Simulation summary

* α-cristobalite SiO2(101) slab terminated by 2.4 Me3SiO and 2.4 OH groups per nm² of surface, C atom (in a molecule with no bond to the surface; bonded to 3 H and O) of intact adsorbed MeOH, adsorption density 0.61 nm⁻²: PBEsol ΔSCF on r²SCAN+rVV10 geometries (remark: not checked against measurements; one of several forms of this termination) core-level C 1s binding-energy shift (relative to C bonded to 3 H and O in gaseous MeOH) -1.32 eV